Ca4Ni [Pm-3m, no. 221] by MACE-MPA-0 (machine-learned potential) => B_0 23 GPa